formula  symmetry  system  method  result
Ti₄V₄Fe₁₅Si₉  F4̄3m, No. 216  double counting: fixed, bands: pbesol, kelvin: 600  PBEsol+DMFT at 600 K with a fixed double counting, paramagnetic, with an assumed rate for phonons  electrical resistivity ρ of the paramagnetic phase at 600 K from DMFT 212 μΩ cm
Li₂ScMgSnSb  R3m, No. 160  -  HSE06 hybrid DFT  ρ 3.98 g/cm³; E_compound − E_competing phases 102 meV per atom